DFT results

According to Slack's formula on r2SCAN+rVV10's elastic constants, ordered Mg0.5Hg0.5Te [P-4m2] has a phonon thermal conductivity at T = 300 K (Slack model) of 1.14 W/m·K.
At the r2SCAN level, Cd1 O3 Zn2 [Imm2] shows a density of 6.15 g/cc, a formation energy with respect to competing phases of 46 meV/atom and an atomization energy per atom of 3.55 eV/atom.
According to r2SCAN, Mg3 Mn1 Rh4 [Pmmm] has a modulus of rigidity of 72 GPa and an elastic modulus (E) of 184 GPa.
According to HSE06, ordered Hg0.5Zn0.5Se0.5S0.5 [R3m] has a magnetic moment of 0.00 μB per atom.
According to anisotropic Eliashberg theory in r2SCAN, As2 Te1 Y3 [C2/m] has a superconducting transition temperature from anisotropic Eliashberg theory with the r2SCAN functional of 0.0 K.
At the Boltzmann equation in the hybrid HSE06 level, RbInTe2 [I4/mcm] shows a HSE06 BTE fraction of phonon thermal conductivity arising from intermode tunneling at 300 K of 7.75 %, a κph anisotropy ratio (max/min, 300 K, HSE06-BTE) of 3.87, a κL along the lowest-κ direction at 300 K (HSE06, BTE) of 0.48 W/m·K, an average fractional linewidth Γ/ω at T = 300 K from the HSE06 phonon BTE of 2.95 %, an average lattice thermal conductivity at 300 K from the Boltzmann transport equation (HSE06) of 0.95 W/m·K and a HSE06 mean lattice thermal conductivity κ_lat at 300 K including boundary scattering in 20 nm grains of 0.612 W/m·K.
According to HSE06, Ca2 O3 Sr1 [P-3m1] has a calculated minimum direct band gap of 5.32 eV, a density of 4.02 g/cc and a formation energy with respect to competing phases of 24 meV/atom.
According to Meep, on r2SCAN+rVV10, Ac1 Hg2 In1 [Cmcm] has a WGP extinction ratio at 365 nm of 23.2 dB and a wire-grid polarizer transmittance at 365 nm of 66 %.